Computed values

[r2SCAN+rVV10] Ti5Se3S7 in Cm: ΔH_f = -1.45 eV atom⁻¹
[r²SCAN] Ba2CdReO6 in Fm-3m: density = 7.66 g/cm³, energy above the convex hull of competing phases = -20 meV atom⁻¹
[HSE] BaSc2OF6 in Cmcm: computed band gap = 6.86 eV
[r²SCAN] CaMg2Pt in Cmcm: mean atomic volume = 22.7 Å³ per atom